DFT results

* gaseous NbF4(OiPr), name: tetrafluoro(isopropoxo)niobium: ωB97M-V//ωB97X-D3(BJ) O 2p share of the orbital emptied by vertical ionization 40 %, C 2p share of the orbital emptied by vertical ionization 27 %, H 1s share of the orbital emptied by vertical ionization 19 %, F 2p share of the orbital emptied by vertical ionization 8 %, root-mean-square radius of the orbital emptied by vertical ionization 1.8 Å
* gaseous SiCl3(hfac), name: trichloro(hexafluoroacetylacetonato)silane: ωB97M-V//ωB97X-D3(BJ) O 2p share of the orbital emptied by vertical ionization 69 %, C 2p share of the orbital emptied by vertical ionization 16 %, F 2p share of the orbital emptied by vertical ionization 6 %, C 2s share of the orbital emptied by vertical ionization 4 %, root-mean-square radius of the orbital emptied by vertical ionization 1.6 Å